Computed values

Formula; Symmetry; Case; Functional; Remark; Hf-177 isotropic HFCC [MHz]; ¹⁷⁷Hf anisotropic hyperfine parameter b (A∥ = a + 2b) [MHz]
monoclinic HfO2; P21/c, No. 14; S at the O position paired with Ta at the Hf position, charge -1, spin 1, on the O site with 3 Hf at a mean 2.08 Å, about C1 symmetry, nucleus: Hf with 7 O at 2.06 to 2.25 Å, 3.32 Å from the atom with the most spin; DD-PBE0 on HSE06 geometries; "hardly checked against measurements for such a metal; the isotropic part lacks core polarization"; 5.58; -0.12